First-principles data

| Formula | System | Theory | Remark | Result |
|---|---|---|---|---|
| β-Si3N4(0001) with 6.0 OH and 6.0 NH per nm², carrying the product of Mo(cht)(CO)3 → Mo(cht)(CO)2* + CO | reaction Mo(cht)(CO)2* + H2 → Mo(cht)(CO)(H2)* + CO, 1.50 nm² cell | rev-vdW-DF2//r2SCAN+rVV10 | not checked against measurements; a lower path may exist; the precursor's own reaction is doubtful; the slab has a lower form | energy barrier with respect to the adsorbed state 1.62 eV; apparent barrier (transition state vs. separated reactants) 1.54 eV |
| model SiOCH surface (methylated a-SiO2, 2.8 Si-CH3 and 1.4 OH per nm²) bearing O-WCl4* formed from O-H* and WCl5 with release of HCl | reaction WCl4* + H2 → WHCl3* + HCl, 1.45 nm² cell, gas at 10 Pa | transition-state theory on rev-vdW-DF2//r2SCAN+rVV10 | not checked against measurements; one patch of a glass that a learned potential made; the reference surface relaxed to a lower form; the slab may have a lower form | Arrhenius activation energy Ea with the adsorbed state as initial state, T = 250 °C 0.97 eV; log10[k(250 °C)/s⁻¹] for the adsorbed precursor state reacting -0.3; log10 of the backward rate constant (s⁻¹) at 250 °C 9.6; Ea for desorption of the gaseous product (Arrhenius, 250 °C) 0.24 eV; log10(k_des/s⁻¹) of the gaseous product at 250 °C 12.4; log10 of the fraction of impinging molecules that react at 250 °C -12.4 |
| OH-terminated amorphous HfO2 (6.7 OH nm⁻²) | reaction C8H17S* + H* → OctSH at a full inhibitor layer of 1-octanethiol (bound by OctSH + OH* → C8H17S* + H2O; 4.2 per nm²), 1.19 nm² cell | transition-state theory on r2SCAN+rVV10 | this method missed its lab check on layers' densities and losses; one patch of a glass that a learned potential made | Arrhenius parameter Ea for the forward rate constant at 250 °C 0.50 eV; common logarithm of the preexponential factor (in s⁻¹) of the forward rate constant at 250 °C 13.4; log10 of the forward rate constant in s⁻¹ at 250 °C 8.6; log10 of the backward rate constant (s⁻¹) at 250 °C 5.2; Ea for desorption of the gaseous product (Arrhenius, 250 °C) 1.38 eV; log10 A (s⁻¹) for desorption of the gaseous product at 250 °C 20.0 |
| Ru(0001) (clean surface) | reaction Hf(MeCp)2Me2 → Hf(MeCp)Me2* + MeCp* (Hf(MeCp)2Me2 = dimethylbis(methylcyclopentadienyl)hafnium) at a full inhibitor layer of aniline (bound by aniline → C6H6N* + ½ H2; 1.9 per nm²), 1.57 nm² cell, gas at 10 Pa | transition-state theory on rev-vdW-DF2//r2SCAN+rVV10 | not checked against measurements; from a constrained structure, not a true saddle; other bonds change too; the product can fall back, so it assumes a further step that takes 1 s; with estimated vibrations | log10 of net reaction events per site per second at 150 °C, disregarding competing reactions -15.3; log10 of net reaction events per site per second at 250 °C, disregarding competing reactions -15.2; log10 of net reaction events per site per second at 350 °C, disregarding competing reactions -15.1 |
| Si(100)-(2×1):H with one H per dimer atom versus amorphous HfO2 with 6.7 OH nm⁻² | initial uptake of MoO2Cl2 with no inhibitor, precursor at 10 Pa | transition-state theory on HSE06-D3(BJ)//r2SCAN+rVV10 (no better than guessing on published processes) | r2SCAN+rVV10 missed its lab check on sticking probabilities; first steps on ideal surfaces, not a film's selectivity; one patch of a glass that a learned potential made; the limits are for a further step that takes 1 s or no time; this approach missed its lab check on selectivity; uptake on H-terminated Si may be too low | lower bound for the base-10 logarithm of the ratio of uptake rates on H-passivated Si versus HfO2 at 250 °C -8.7; lower bound for the base-10 logarithm of the ratio of uptake rates on H-passivated Si versus HfO2 at 400 °C -7.6; lower bound for the base-10 logarithm of the ratio of uptake rates on H-passivated Si versus HfO2 at 550 °C -6.8; upper bound of log₁₀ of the uptake rate on hydrogen-terminated silicon relative to HfO2 at 250 °C -6.0; upper bound of log₁₀ of the uptake rate on hydrogen-terminated silicon relative to HfO2 at 400 °C -5.7; upper bound of log₁₀ of the uptake rate on hydrogen-terminated silicon relative to HfO2 at 550 °C -5.4 |
| Mo(110) (clean surface) | H2 adsorbed on a full inhibitor layer of (diethylamino)trimethylsilane (bound by SiMe3(NEt2) → C4H10N* + SiC3H9*; 1.3 per nm²), 1.54 nm² cell | optB88-vdW//r2SCAN+rVV10 | r2SCAN+rVV10 missed its lab check on layers' densities and losses | adsorption energy of the intact molecule, negative when bound -0.12 eV |
| hydroxylated hexagonal La2O3(0001) slab with a surface OH concentration of 10.0 nm⁻² | reaction [C6H6N]* + MoO2Cl2 → Cl* + [C6H6N]MoO2Cl at a full inhibitor layer of aniline (bound by aniline + OH* → C6H6N* + H2O; 3.3 per nm²), 1.20 nm² cell, gas at 10 Pa | transition-state theory on HSE06-D3(BJ)//r2SCAN+rVV10 | not checked against measurements; from a constrained structure, not a true saddle; other bonds change too; the constraint may raise the top; the separated products may be too high; the slab has a lower form; the surface has many forms, and lower ones may exist; with estimated vibrations | log10 of net reaction events per site per second at 250 °C, disregarding competing reactions 2.7; log10 of net reaction events per site per second at 400 °C, disregarding competing reactions 1.8; log10 of net reaction events per site per second at 550 °C, disregarding competing reactions 1.3 |
| amorphous WO3 with an OH density of 4.1 nm⁻², as a model of native W oxide | reaction Ru(chd)(CO)3 → C9H7O3Ru* + H* (by C-H scission; Ru(chd)(CO)3 = tricarbonyl(1,3-cyclohexadiene)ruthenium), 1.46 nm² cell, gas at 10 Pa | transition-state theory on rev-vdW-DF2//r2SCAN+rVV10 | this method missed its lab check on sticking probabilities; a higher saddle may lie on the way; an unconfirmed saddle; an upper limit; one patch of a glass that a learned potential made; with estimated vibrations | log10[k(250 °C)/s⁻¹] for the adsorbed precursor state reacting -7.2 |
| Cu(111) (clean surface) | reaction Ir(MeCp)(chd) → Ir(chd)* + MeCp* (Ir(MeCp)(chd) = (1,3-cyclohexadiene)(methylcyclopentadienyl)iridium) at a full inhibitor layer of aniline (bound by aniline → C6H6N* + ½ H2; 5.4 per nm²), less one molecule per cell,, 1.48 nm² cell, gas at 10 Pa | transition-state theory on rev-vdW-DF2//r2SCAN+rVV10 | not checked against measurements; a surface atom is drawn up, over an unknown barrier; from a constrained structure, not a true saddle; the final products' energy is unknown; the inhibitors move aside, over an unknown barrier; with estimated vibrations | log10 of net reaction events per site per second at 150 °C, disregarding competing reactions -32.4; log10 of net reaction events per site per second at 250 °C, disregarding competing reactions -26.3; log10 of net reaction events per site per second at 350 °C, disregarding competing reactions -22.2 |
| bare W(110) | H2O adsorbed on a full inhibitor layer of methanethiol (bound by MeSH → CH3S* + ½ H2; 8.1 per nm²), 1.48 nm² cell | r2SCAN+rVV10 | - | change in surface dipole moment per simulation cell upon adsorption (positive when its positive end faces outward) -0.18 e Å; ΔΦ 0.21 eV; zero-point energy (ZPE) contribution to the adsorption energy 0.07 eV; harmonic entropy change of adsorption, ΔS_ads(250 °C, 1 bar) -127 J/(mol K) |
| OH-terminated amorphous Al2O3 (7.2 OH nm⁻²) | reaction O-H* + ZnEt2 → O-ZnEt* + C2H6 (ZnEt2 = diethylzinc) at a full inhibitor layer of aniline (bound by aniline + OH* → C6H6N* + H2O; 4.5 per nm²), less one molecule per cell,, 1.11 nm² cell, gas at 10 Pa | transition-state theory on optB88-vdW//r2SCAN+rVV10 | not checked against measurements; crowded by its periodic images; one patch of a glass that a learned potential made; the slab has a lower form; with estimated vibrations | Arrhenius activation energy Ea with the adsorbed state as initial state, T = 250 °C 0.89 eV; log10[k(250 °C)/s⁻¹] for the adsorbed precursor state reacting 2.3 |
| clean distorted cubic-phase TaN(100) | reaction RuCpEt(CO)2 → C9H9O2Ru* + H* (by C-H scission, with the H going to the surface's N; RuCpEt(CO)2 = dicarbonyl(cyclopentadienyl)(ethyl)ruthenium), 1.54 nm² cell | rev-vdW-DF2//r2SCAN+rVV10 | r2SCAN+rVV10 missed its lab check on barriers; a structure isn't fully relaxed; its electronic state is in doubt; the ideal slab's distortion is peculiar to this cell | energy barrier with respect to the adsorbed state 1.59 eV; apparent barrier (transition state vs. separated reactants) -0.94 eV |
| H-terminated 4H-SiC(0001) (one H per surface Si atom) | reaction Si-H* + Mo(PhEt)2 → Si-Mo(PhEt)(PhEt·H)* (Mo(PhEt)2 = bis(ethylbenzene)molybdenum), 0.98 nm² cell, gas at 10 Pa | transition-state theory on rev-vdW-DF2//r2SCAN+rVV10 | this method missed its lab check on sticking probabilities; a higher saddle may lie on the way; a lower path may exist; crowded by its periodic images; on the hexagonally stacked one of this polytype's two terraces; other bonds change too; with estimated vibrations | log10[k(250 °C)/s⁻¹] for the adsorbed precursor state reacting -16.5 |
| native oxide of Co metal (wurtzite CoO(0001) model, 5.7 bridging OH groups per nm²) | reaction MoO2Cl2 → MoO2Cl* + Cl* at a full inhibitor layer of butylphosphonic acid (bound by BuPO3H2 → PC4H10O3* + H*; 2.8 per nm²), less one molecule per cell,, 1.40 nm² cell, gas at 10 Pa | transition-state theory on rev-vdW-DF2//r2SCAN+rVV10 | not checked against measurements; the inhibitors move aside, over an unknown barrier; the product can fall back, so it assumes a further step that takes 1 s; this method nearly closes the oxide's gap; with estimated vibrations | log10 of net reaction events per site per second at 250 °C, disregarding competing reactions 3.8; log10 of net reaction events per site per second at 400 °C, disregarding competing reactions 2.7; log10 of net reaction events per site per second at 550 °C, disregarding competing reactions 0.0 |
| OH-terminated a-MoO3 (4.1 OH/nm²) as a model for molybdenum native oxide | reaction O-H* + Hf(NMe2)4 → O-Hf(NMe2)3* + HNMe2 (Hf(NMe2)4 = tetrakis(dimethylamido)hafnium) at a full inhibitor layer of bis(dimethylamino)dimethylsilane (bound by SiMe2(NMe2)2 + H* → SiC4H12N* + C2H7N; 2.0 per nm²), less one molecule per cell,, 1.46 nm² cell | rev-vdW-DF2//r2SCAN+rVV10 | not checked against measurements; from a constrained structure, not a true saddle; its electronic state is in doubt; one patch of a glass that a learned potential made | apparent barrier (transition state vs. separated reactants) -1.32 eV; energy barrier with respect to the adsorbed state 0.28 eV |
| silicon (100)-(2×1) surface in which every dimer carries one NH2 group and one hydrogen atom (NH2 always on the same side of the row) | reaction N-H* + MoOCl4 → N-MoOCl3* + HCl, 1.18 nm² cell | r2SCAN+rVV10 | - | product-state length of the newly formed Mo–N bond 1.93 Å |